Computed values

lanthanum yttrium gallium oxide (LaYGa$_{2}$O$_{6}$) (space group Pmc2$_{1}$), temp. 300 K; r2SCAN; lattice thermal conductivity along the a axis 4.8 W m-1 K-1; lattice thermal conductivity along the b axis 5.2 W m-1 K-1; lattice part of the thermal conductivity along c 4.7 W m-1 K-1
Ba6Y2W3O18 (space group R-3m); r2SCAN; static relative permittivity 32